Computed values

HSE06 gives In4Ga2AlAs7 in C2 (under biaxial strain of -1.6% in the (001) plane) a volume per atom of 25.4 Å³/atom.